Relaxed structures from a DFT study of a Ga vacancy near the interface of SiO2 on the polar faces of GaN

They can include metastable forms and reference structures, such as a clean host or a free molecule. Learned potentials proposed many of the starting structures, and made any amorphous part.

A periodic cell (Ga78H6N75O73Si33, charge +1), relaxed in r2SCAN:
265
Lattice="11.4786 0 0 -0.4415 11.4701 0 0.483 -0.349 25.1699" pbc="T T T"
N 2.251 8.824 0.405
N 8.415 7.175 0.48
N 4.532 11.081 0.598
N 9.324 4.149 0.686
N 6.196 4.842 0.727
N 3.166 5.699 0.691
N 0.066 6.451 0.688
N 5.362 7.966 0.666
N 1.828 0.432 0.817
N 0.947 3.432 0.838
N 10.655 9.533 0.802
N 7.658 10.31 0.821
N 10.251 1.159 0.903
N 7.135 1.888 0.891
N 4.047 2.688 0.961
Ga 7.958 5.401 1.239
Ga 1.825 7.032 1.234
Ga 10.201 7.703 1.226
Ga 4.015 9.306 1.189
Ga 3.649 0.848 1.34
Ga 11.063 4.708 1.341
Ga 4.939 6.16 1.346
Ga 7.144 8.505 1.302
Ga 0.972 10.059 1.29
Ga 6.7 0.075 1.372
Ga 8.912 2.399 1.428
Ga 2.697 3.963 1.42
Ga 0.502 1.666 1.49
Ga 5.818 3.148 1.511
Ga 9.391 10.852 1.469
N 7.982 5.439 3.236
N 1.823 6.998 3.228
N 10.182 7.728 3.218
N 4.011 9.271 3.2
N 6.672 0.074 3.337
N 3.59 0.846 3.325
N 11.069 4.673 3.306
N 4.907 6.201 3.292
N 7.114 8.484 3.263
N 0.941 10.027 3.264
N 0.499 1.627 3.417
N 8.87 2.383 3.385
N 5.787 3.14 3.433
N 2.682 3.929 3.36
N 9.335 10.794 3.398
Ga 9.297 4.184 3.949
Ga 3.135 5.72 3.928
Ga 0.044 6.472 3.882
Ga 8.441 7.201 3.898
Ga 5.328 7.995 3.884
Ga 2.263 8.766 3.904
Ga 10.658 9.491 3.925
Ga 7.555 10.267 3.947
Ga 4.458 11.035 3.931
Ga 1.824 0.328 3.962
Ga 10.202 1.112 4.014
Ga 7.11 1.852 4.007
Ga 3.999 2.634 3.991
Ga 0.916 3.422 3.991
Ga 6.236 4.947 3.96
N 1.785 0.322 5.931
N 0.897 3.389 5.934
N 9.28 4.161 5.906
N 6.204 4.94 5.917
N 3.136 5.694 5.886
N 0.039 6.455 5.86
N 8.436 7.19 5.857
N 5.319 7.982 5.866
N 2.246 8.765 5.878
N 10.64 9.495 5.89
N 7.529 10.261 5.918
N 4.438 11.043 5.905
N 10.177 1.076 5.971
N 7.078 1.853 5.958
N 3.978 2.637 5.954
Ga 3.543 0.84 6.545
Ga 11.049 4.669 6.521
Ga 4.884 6.204 6.549
Ga 1.812 6.966 6.487
Ga 10.187 7.722 6.525
Ga 7.109 8.447 6.473
Ga 4.01 9.262 6.519
Ga 6.64 0.066 6.551
Ga 0.463 1.603 6.575
Ga 8.853 2.372 6.553
Ga 5.758 3.158 6.551
Ga 2.646 3.932 6.554
Ga 7.964 5.431 6.565
Ga 0.904 10.01 6.558
Ga 9.306 10.74 6.55
N 1.844 6.958 8.421
N 7.121 8.4 8.411
N 6.618 0.056 8.548
N 3.504 0.851 8.518
N 0.417 1.577 8.55
N 8.83 2.34 8.492
N 5.729 3.161 8.515
N 2.598 3.945 8.513
N 11.029 4.643 8.466
N 7.926 5.4 8.514
N 10.189 7.722 8.477
N 4.023 9.277 8.504
N 0.887 10.005 8.547
N 4.883 6.21 8.565
N 9.266 10.68 8.554
Ga 0.068 6.44 9.004
Ga 5.379 7.998 9.043
Ga 7.479 10.157 9.027
Ga 10.099 1.02 9.134
Ga 7.064 1.879 9.12
Ga 3.934 2.677 9.067
Ga 9.262 4.135 9.129
Ga 2.25 8.715 9.086
Ga 4.382 11.075 9.148
Ga 1.743 0.322 9.17
Ga 0.838 3.377 9.175
Ga 6.185 4.921 9.231
Ga 3.111 5.702 9.197
Ga 8.444 7.16 9.204
Ga 10.624 9.449 9.247
N 0.181 6.416 10.869
N 5.665 8.948 10.95
N 6.501 9.844 10.884
N 10.001 0.893 11.043
N 3.863 2.755 10.977
N 9.243 4.086 11.05
N 2.303 8.695 10.997
N 7.031 1.881 11.058
N 8.507 7.104 11.075
N 1.713 0.336 11.205
N 0.755 3.321 11.197
N 3.143 5.7 11.169
N 4.242 11.229 11.195
N 6.151 4.885 11.275
N 10.727 9.386 11.358
Ga 3.426 1.064 11.614
Ga 10.967 4.752 11.599
Ga 0.241 1.497 11.73
Ga 8.821 2.325 11.717
Ga 5.641 3.041 11.742
Ga 10.23 7.472 11.657
Ga 6.464 0.194 11.762
Ga 2.53 3.911 11.821
Ga 7.98 5.441 11.786
Ga 1.785 6.955 11.794
Ga 1.05 9.95 11.805
Ga 3.765 9.51 11.859
Ga 4.771 5.853 12.143
Ga 9.605 10.729 12.188
O 10.622 5.967 13.062
O 8.296 9.985 13.237
O 4.953 2.236 13.297
H 1.664 7.075 13.32
O 2.301 9.877 13.33
O 7.015 0.427 13.42
O 11.177 0.446 13.356
O 9.428 2.387 13.437
H 2.543 3.855 13.353
O 8.183 5.271 13.585
O 4.988 6.631 13.736
Si 9.579 5.639 14.275
Si 7.485 10.927 14.319
Si 10.149 1.305 14.381
Si 5.086 2.541 14.893
Si 2.683 9.609 14.937
O 6.137 3.785 15.028
O 3.359 8.162 15.049
O 9.103 0.286 15.073
O 3.814 10.734 15.126
O 10.159 4.479 15.218
O 3.124 5.542 15.186
Si 4.169 6.774 15.16
O 9.595 7.013 15.162
O 3.6 2.947 15.419
O 6.424 10.389 15.443
O 11.014 1.993 15.533
O 5.653 1.315 15.784
O 1.126 3.95 15.836
Si 2.707 4.184 15.963
O 1.48 9.71 15.999
Si 5.1 11.181 16.007
Si 11.084 3.51 16.099
O 7.528 5.89 16.107
Si 6.936 4.373 16.31
Si 8.643 7.048 16.462
O 5.005 6.836 16.566
O 8.267 8.611 16.722
O 8.061 3.329 16.813
O 10.56 9.975 16.877
Si 0.604 9.663 17.38
O 2.984 4.37 17.506
O 5.835 4.534 17.492
O 4.773 10.829 17.543
O 10.525 3.501 17.628
Si 9.1 9.732 17.565
O 8.177 11.043 17.811
Si 5.474 6.054 17.949
O 9.316 6.559 17.856
Si 8.988 3.3 18.16
O 0.692 8.22 18.15
O 1.142 10.82 18.399
O 6.811 6.614 18.707
O 8.798 1.914 18.951
Si 2.98 5.022 18.961
O 4.273 6.013 19.025
Si 5.142 -0.108 19.084
Si 8.2 0.426 19.149
Si 8.329 6.103 19.077
O 9.496 9.239 19.06
O 4.163 1.189 19.2
O 8.493 4.49 19.152
O 1.647 5.907 19.192
O 6.621 0.448 19.401
Si 1.125 7.407 19.514
Si 1.399 -0.052 19.915
O 3.128 3.742 19.913
O 4.234 10.09 20.003
O 1.78 1.515 20.055
O 2.365 8.219 20.141
Si 3.28 2.159 20.183
Si 9.643 10.163 20.395
O 10.916 11.146 20.355
O 8.762 6.765 20.467
O 8.381 11.161 20.459
O 11.376 7.217 20.581
Si 3.018 9.482 20.914
O 1.909 10.659 20.976
Si 9.952 7.445 21.324
O 9.747 9.039 21.536
O 4.013 2.175 21.615
O 5.297 -0.008 22.346
O 3.257 8.947 22.44
Si 4.809 1.448 22.797
O 9.749 6.779 22.827
O 1.126 7.609 23.447
O 5.716 8.924 23.403
O 4.888 4.425 23.488
O 11.037 4.538 23.533
O 2.292 5.006 23.525
O 6.028 2.194 23.576
O 9.71 2.196 23.602
O 8.337 4.412 23.611
O 6.97 6.539 23.612
O 1.059 1.167 23.711
Si 2.27 8.685 23.727
O 7.741 -0.276 23.795
O 4.254 6.867 23.766
O 8.31 8.609 23.767
O 1.605 10.178 23.821
O 9.869 10.633 23.83
Ga 5.558 10.659 23.785
O 3.634 1.044 23.913
Ga 6.576 3.967 23.945
Ga 0.728 5.866 23.895
Si 8.532 7.024 23.892
Si 9.751 3.735 24.029
Ga 10.799 0.874 24.097
Si 3.74 5.342 24.059
Si 5.716 7.512 24.058
Si 2.26 0.259 24.22
Si 8.399 10.135 24.218
H 7.587 1.508 25.034
H 1.439 3.024 24.983
H 11.079 9.31 24.955
H 4.604 2.363 25.115

A periodic cell (Ga78H6N75O73Si33, net moment 1 μB), relaxed in r2SCAN:
265
Lattice="11.4786 0 0 -0.4415 11.4701 0 0.483 -0.349 25.1699" pbc="T T T"
N 2.259 8.82 0.409
N 8.418 7.169 0.488
N 4.54 11.079 0.595
N 9.333 4.147 0.681
N 6.202 4.841 0.724
N 3.172 5.697 0.692
N 0.074 6.448 0.687
N 5.366 7.967 0.666
N 1.838 0.433 0.814
N 0.956 3.433 0.836
N 10.663 9.53 0.798
N 7.668 10.314 0.824
N 10.263 1.157 0.893
N 7.146 1.889 0.884
N 4.053 2.687 0.952
Ga 7.965 5.395 1.246
Ga 1.833 7.029 1.242
Ga 10.21 7.702 1.231
Ga 4.022 9.306 1.197
Ga 3.659 0.849 1.341
Ga 11.072 4.707 1.346
Ga 4.946 6.159 1.35
Ga 7.15 8.506 1.306
Ga 0.979 10.06 1.293
Ga 6.708 0.078 1.371
Ga 8.924 2.397 1.426
Ga 2.706 3.962 1.425
Ga 0.512 1.667 1.491
Ga 5.825 3.147 1.508
Ga 9.405 10.853 1.47
N 7.995 5.438 3.233
N 1.836 7 3.228
N 10.198 7.731 3.216
N 4.021 9.274 3.196
N 6.684 0.08 3.328
N 3.601 0.851 3.319
N 11.083 4.676 3.306
N 4.918 6.204 3.288
N 7.127 8.486 3.258
N 0.952 10.031 3.261
N 0.512 1.63 3.413
N 8.887 2.386 3.377
N 5.799 3.145 3.424
N 2.695 3.933 3.36
N 9.353 10.798 3.392
Ga 3.15 5.724 3.938
Ga 0.058 6.475 3.891
Ga 8.456 7.203 3.898
Ga 5.341 7.999 3.887
Ga 2.274 8.77 3.91
Ga 10.672 9.495 3.934
Ga 7.571 10.272 3.943
Ga 4.471 11.039 3.931
Ga 1.836 0.331 3.966
Ga 10.217 1.114 4.021
Ga 7.125 1.859 4.002
Ga 4.013 2.638 3.993
Ga 0.929 3.424 3.998
Ga 9.312 4.185 3.954
Ga 6.248 4.951 3.964
N 8.46 7.194 5.846
N 1.8 0.326 5.927
N 7.099 1.868 5.941
N 3.995 2.645 5.947
N 0.915 3.393 5.936
N 9.301 4.167 5.904
N 6.221 4.951 5.912
N 3.155 5.704 5.89
N 0.06 6.46 5.862
N 5.334 7.993 5.854
N 2.258 8.772 5.874
N 10.658 9.503 5.891
N 7.551 10.27 5.894
N 4.454 11.05 5.891
N 10.197 1.08 5.969
Ga 6.663 0.075 6.535
Ga 3.559 0.846 6.543
Ga 11.069 4.675 6.53
Ga 1.832 6.978 6.499
Ga 10.206 7.73 6.534
Ga 7.13 8.459 6.463
Ga 4.024 9.27 6.522
Ga 0.483 1.605 6.589
Ga 8.873 2.377 6.554
Ga 5.777 3.166 6.551
Ga 2.665 3.94 6.561
Ga 7.983 5.439 6.566
Ga 4.908 6.221 6.562
Ga 0.92 10.018 6.575
Ga 9.317 10.744 6.566
N 1.867 6.974 8.432
N 7.161 8.408 8.371
N 6.649 0.077 8.492
N 3.522 0.862 8.501
N 8.858 2.348 8.486
N 5.749 3.171 8.505
N 2.62 3.958 8.513
N 11.056 4.651 8.47
N 7.95 5.404 8.508
N 10.219 7.732 8.477
N 4.03 9.288 8.486
N 9.281 10.687 8.55
N 0.445 1.581 8.558
N 4.915 6.234 8.562
N 0.906 10.017 8.56
Ga 0.091 6.45 9.018
Ga 10.121 1.02 9.14
Ga 7.087 1.882 9.105
Ga 3.955 2.679 9.064
Ga 9.286 4.142 9.131
Ga 5.433 8.031 9.072
Ga 2.263 8.732 9.105
Ga 7.488 10.157 9.071
Ga 4.429 11.099 9.108
Ga 1.776 0.33 9.205
Ga 0.863 3.381 9.187
Ga 6.204 4.931 9.23
Ga 3.146 5.718 9.196
Ga 8.463 7.177 9.195
Ga 10.637 9.465 9.27
N 6.655 9.847 10.838
N 0.22 6.423 10.883
N 5.75 8.835 10.883
N 10.027 0.889 11.047
N 7.058 1.858 11.04
N 3.885 2.742 10.964
N 9.275 4.08 11.046
N 8.561 7.077 11.056
N 2.349 8.715 11.058
N 4.293 11.23 11.147
N 1.756 0.344 11.232
N 0.782 3.325 11.206
N 3.187 5.71 11.157
N 6.178 4.863 11.271
N 10.754 9.397 11.345
Ga 4.025 9.401 11.482
Ga 10.993 4.758 11.606
Ga 6.566 0.09 11.669
Ga 3.491 1.047 11.659
Ga 0.268 1.488 11.747
Ga 8.838 2.318 11.704
Ga 5.664 3.003 11.726
Ga 10.264 7.488 11.65
Ga 2.57 3.913 11.808
Ga 8.004 5.432 11.768
Ga 1.83 6.949 11.817
Ga 1.081 9.964 11.894
Ga 4.818 5.865 12.135
Ga 9.609 10.71 12.202
O 10.632 5.957 13.075
O 4.888 2.197 13.269
H 2.589 3.904 13.341
H 1.686 7.002 13.336
O 8.34 9.976 13.304
O 6.989 0.387 13.368
O 11.139 0.47 13.372
O 9.384 2.406 13.443
O 8.173 5.277 13.573
O 1.735 9.902 13.589
O 4.963 6.554 13.776
Si 9.566 5.641 14.267
Si 7.45 10.925 14.312
Si 10.095 1.314 14.383
Si 5.023 2.52 14.863
O 3.282 8.165 14.937
Si 2.531 9.597 14.946
O 6.1 3.747 14.986
O 3.729 10.697 15.015
O 9.029 0.325 15.088
Si 4.094 6.795 15.148
O 10.107 4.486 15.24
O 9.561 7.01 15.163
O 3.048 5.566 15.254
O 3.553 2.965 15.403
O 6.36 10.384 15.418
O 10.951 1.992 15.552
O 5.559 1.282 15.75
O 1.069 3.94 15.839
Si 4.994 11.141 15.93
Si 2.648 4.18 15.976
Si 11.027 3.505 16.109
O 7.459 5.903 16.08
O 1.582 9.659 16.245
Si 6.871 4.381 16.263
Si 8.594 7.04 16.448
O 4.926 6.896 16.566
O 8.236 8.603 16.735
O 7.989 3.348 16.803
O 10.551 9.941 16.881
O 5.743 4.555 17.421
O 2.894 4.305 17.536
Si 0.565 9.635 17.484
O 4.64 10.802 17.475
O 10.454 3.496 17.64
Si 9.085 9.725 17.56
O 9.246 6.531 17.847
O 8.156 11.033 17.788
Si 5.401 6.068 17.913
Si 8.91 3.296 18.15
O 0.602 8.186 18.244
O 1.017 10.805 18.527
O 6.74 6.599 18.695
O 8.703 1.905 18.93
Si 5.049 -0.135 19.016
Si 2.925 4.991 18.973
O 4.208 5.995 19.001
Si 8.127 0.406 19.11
Si 8.256 6.088 19.067
O 9.49 9.269 19.068
O 4.084 1.172 19.173
O 8.412 4.475 19.157
O 1.597 5.874 19.244
O 6.541 0.398 19.317
Si 1.072 7.371 19.576
O 3.095 3.725 19.942
Si 1.321 -0.056 20.031
O 4.148 10.083 19.972
O 1.739 1.503 20.152
Si 3.247 2.139 20.198
O 2.311 8.189 20.198
Si 9.573 10.172 20.422
O 8.295 11.154 20.436
O 8.7 6.753 20.454
O 10.84 11.168 20.505
O 11.324 7.181 20.641
Si 2.973 9.47 20.932
O 1.856 10.635 21.054
Si 9.88 7.428 21.327
O 9.649 9.018 21.537
O 4.04 2.154 21.598
O 5.315 -0.024 22.34
O 3.264 8.945 22.456
Si 4.825 1.431 22.788
O 9.706 6.759 22.825
O 5.72 8.913 23.396
O 4.888 4.416 23.488
O 11.035 4.545 23.524
O 2.295 4.997 23.527
O 1.132 7.603 23.453
O 6.037 2.186 23.567
O 9.729 2.193 23.593
O 8.337 4.395 23.607
O 6.962 6.526 23.622
O 1.071 1.157 23.701
Si 2.276 8.678 23.741
O 7.747 -0.284 23.792
O 4.253 6.861 23.767
O 8.301 8.601 23.791
O 1.604 10.168 23.837
Ga 5.564 10.647 23.787
O 9.872 10.624 23.822
O 3.645 1.028 23.899
Ga 6.578 3.959 23.946
Ga 0.734 5.862 23.898
Si 8.519 7.015 23.911
Si 9.758 3.731 24.026
Ga 10.81 0.866 24.091
Si 3.743 5.335 24.064
Si 5.713 7.507 24.064
Si 2.269 0.251 24.22
Si 8.405 10.131 24.225
H 7.597 1.509 25.027
H 1.449 3.027 24.982
H 11.09 9.305 24.952
H 4.607 2.362 25.106

A periodic cell (Ga78H6N75O73Si33, net moment 1 μB), relaxed in r2SCAN:
265
Lattice="11.4786 0 0 -0.4415 11.4701 0 0.483 -0.349 25.1699" pbc="T T T"
N 2.242 8.839 0.412
N 8.406 7.194 0.485
N 4.53 11.094 0.597
N 9.314 4.171 0.687
N 6.191 4.864 0.732
N 3.162 5.719 0.696
N 0.056 6.469 0.692
N 5.356 7.987 0.668
N 1.818 0.444 0.826
N 0.941 3.451 0.837
N 10.644 9.548 0.81
N 7.654 10.329 0.823
N 10.245 1.177 0.903
N 7.128 1.906 0.893
N 4.042 2.707 0.958
Ga 1.817 7.047 1.244
Ga 10.189 7.719 1.238
Ga 4.009 9.323 1.199
Ga 3.646 0.866 1.335
Ga 11.056 4.726 1.345
Ga 7.951 5.425 1.253
Ga 7.138 8.525 1.312
Ga 0.962 10.073 1.3
Ga 6.695 0.091 1.379
Ga 8.905 2.419 1.428
Ga 2.694 3.981 1.421
Ga 4.934 6.182 1.357
Ga 0.497 1.685 1.492
Ga 5.811 3.17 1.516
Ga 9.383 10.872 1.479
N 7.976 5.471 3.246
N 1.815 7.015 3.231
N 10.166 7.746 3.227
N 4.006 9.286 3.2
N 6.669 0.092 3.34
N 3.591 0.864 3.315
N 11.062 4.695 3.304
N 4.906 6.225 3.298
N 7.107 8.508 3.269
N 0.934 10.043 3.263
N 0.499 1.647 3.412
N 8.866 2.412 3.379
N 5.783 3.167 3.43
N 2.683 3.947 3.355
N 9.327 10.816 3.404
Ga 3.134 5.738 3.933
Ga 0.033 6.493 3.89
Ga 8.423 7.233 3.931
Ga 5.327 8.018 3.906
Ga 2.259 8.785 3.911
Ga 10.652 9.509 3.928
Ga 4.453 11.051 3.937
Ga 1.827 0.345 3.958
Ga 10.199 1.14 4.011
Ga 7.104 1.876 4.002
Ga 3.999 2.649 3.995
Ga 0.916 3.445 3.983
Ga 9.288 4.213 3.954
Ga 6.232 4.97 3.979
Ga 7.548 10.284 3.97
N 1.794 0.335 5.915
N 7.074 1.883 5.939
N 0.904 3.417 5.915
N 9.268 4.202 5.905
N 6.209 4.966 5.93
N 3.138 5.712 5.879
N 0.024 6.476 5.863
N 8.407 7.238 5.899
N 5.317 8.007 5.879
N 2.239 8.784 5.872
N 10.634 9.511 5.88
N 7.527 10.28 5.937
N 4.435 11.052 5.897
N 10.18 1.117 5.958
N 3.984 2.648 5.95
Ga 6.631 0.101 6.546
Ga 0.486 1.628 6.55
Ga 8.84 2.409 6.539
Ga 11.047 4.679 6.515
Ga 1.81 6.984 6.476
Ga 10.174 7.748 6.54
Ga 4.001 9.275 6.542
Ga 9.317 10.775 6.538
Ga 3.551 0.848 6.559
Ga 5.76 3.181 6.565
Ga 2.656 3.947 6.553
Ga 7.959 5.47 6.598
Ga 4.883 6.231 6.574
Ga 7.072 8.49 6.562
Ga 0.893 10.03 6.559
N 1.833 6.966 8.395
N 6.611 0.111 8.498
N 3.529 0.842 8.523
N 0.475 1.604 8.499
N 8.817 2.393 8.47
N 5.741 3.19 8.521
N 2.62 3.942 8.499
N 11.032 4.633 8.451
N 4.882 6.226 8.543
N 10.167 7.735 8.498
N 7.054 8.479 8.545
N 3.987 9.276 8.502
N 0.85 10.023 8.531
N 9.315 10.745 8.507
N 7.936 5.467 8.565
Ga 10.15 1.092 9.032
Ga 0.07 6.43 8.963
Ga 7.516 10.294 9.045
Ga 7.063 1.904 9.144
Ga 3.952 2.672 9.081
Ga 9.266 4.166 9.14
Ga 2.197 8.733 9.079
Ga 4.42 11.049 9.147
Ga 1.76 0.322 9.178
Ga 0.873 3.383 9.178
Ga 3.113 5.705 9.18
Ga 8.416 7.239 9.226
Ga 5.283 8.005 9.218
Ga 6.173 4.952 9.258
Ga 10.599 9.472 9.287
N 0.235 6.29 10.814
N 10.156 1.32 10.905
N 7.471 10.35 10.938
N 3.904 2.686 10.99
N 2.113 8.709 10.975
N 7.036 1.911 11.09
N 9.244 4.183 11.077
N 3.159 5.667 11.12
N 1.773 0.293 11.186
N 0.834 3.31 11.18
N 8.542 7.27 11.19
N 4.959 7.985 11.199
N 4.39 11.069 11.174
N 6.162 4.934 11.275
N 10.565 9.283 11.385
Ga 3.548 0.945 11.592
Ga 11.033 4.671 11.601
Ga 6.638 0.126 11.721
Ga 1.825 6.915 11.742
Ga 10.436 7.348 11.655
Ga 0.366 1.492 11.81
Ga 8.791 2.404 11.755
Ga 5.65 3.088 11.775
Ga 2.616 3.911 11.822
Ga 7.948 5.488 11.829
Ga 3.704 9.371 11.763
Ga 0.888 9.967 11.869
Ga 4.836 6.186 12
Ga 8.501 9.118 11.967
O 10.685 5.94 13.061
O 5.017 2.19 13.3
H 1.658 7.019 13.265
O 2.243 9.838 13.313
O 11.432 0.771 13.433
H 2.578 3.873 13.351
O 6.952 0.054 13.454
O 9.193 2.218 13.498
O 8.229 5.322 13.604
O 7.839 9.194 13.645
O 4.897 6.337 13.814
Si 10.111 1.166 14.317
Si 9.645 5.617 14.29
Si 7.41 10.581 14.392
O 9.249 -0.14 14.768
Si 5.107 2.536 14.886
Si 2.689 9.567 14.895
O 6.19 3.752 15.006
O 3.356 8.113 14.952
O 3.829 10.688 15.078
O 10.206 4.403 15.16
Si 4.071 6.676 15.158
O 9.678 6.953 15.221
O 2.905 5.552 15.346
O 3.635 2.986 15.402
O 10.63 1.857 15.688
O 6.417 10.39 15.682
O 5.613 1.307 15.808
O 1.083 3.628 15.801
Si 2.614 4.094 15.987
O 1.537 9.667 16.022
Si 5.041 11.178 16.038
Si 10.998 3.365 16.105
O 7.511 5.91 16.102
Si 6.931 4.383 16.29
Si 8.651 7.039 16.463
O 4.927 6.8 16.562
O 8.309 8.612 16.701
O 8.059 3.366 16.83
O 10.611 9.961 16.875
Si 0.647 9.65 17.384
O 5.8 4.515 17.452
Si 9.142 9.737 17.535
O 2.826 4.211 17.56
O 4.581 10.848 17.552
O 10.502 3.536 17.657
O 8.256 11.075 17.773
Si 5.418 6.023 17.924
O 9.268 6.552 17.883
Si 8.967 3.319 18.183
O 0.707 8.215 18.174
O 1.165 10.813 18.412
O 6.743 6.584 18.714
O 8.757 1.926 18.96
Si 2.909 4.967 18.96
O 4.205 5.949 18.984
O 9.493 9.233 19.042
Si 5.095 -0.115 19.09
Si 8.197 0.419 19.105
Si 8.269 6.101 19.091
O 8.455 4.491 19.192
O 1.6 5.884 19.209
O 6.611 0.384 19.312
O 4.168 1.21 19.281
Si 1.108 7.391 19.533
Si 1.386 -0.063 19.921
O 3.089 3.747 19.986
O 4.207 10.088 20.032
O 1.763 1.502 20.087
Si 3.251 2.165 20.237
O 2.35 8.182 20.19
O 10.895 11.146 20.339
Si 9.622 10.161 20.372
O 8.356 11.154 20.428
O 8.706 6.782 20.476
O 11.34 7.214 20.585
Si 2.993 9.469 20.933
O 1.871 10.633 20.995
Si 9.913 7.452 21.316
O 9.716 9.047 21.525
O 3.963 2.191 21.681
O 5.314 0.019 22.343
O 3.25 8.968 22.469
Si 4.803 1.456 22.821
O 9.728 6.79 22.825
O 5.717 8.937 23.398
O 4.883 4.448 23.489
O 11.027 4.557 23.533
O 2.285 5.023 23.535
O 1.115 7.621 23.453
O 6.014 2.213 23.6
O 9.713 2.213 23.604
O 8.326 4.419 23.607
O 6.962 6.554 23.619
O 1.063 1.182 23.715
Si 2.256 8.698 23.745
O 7.74 -0.259 23.794
O 4.248 6.886 23.771
O 8.305 8.627 23.772
O 1.574 10.184 23.835
O 9.867 10.649 23.83
Ga 5.557 10.671 23.786
O 3.645 1.014 23.94
Ga 0.719 5.882 23.901
Si 8.523 7.043 23.899
Si 9.743 3.752 24.031
Ga 6.568 3.989 23.955
Ga 10.799 0.89 24.1
Si 3.735 5.362 24.066
Si 5.71 7.53 24.063
Si 2.251 0.261 24.233
Si 8.398 10.154 24.222
H 7.575 1.525 25.037
H 1.432 3.043 24.983
H 11.068 9.324 24.963
H 4.611 2.387 25.113
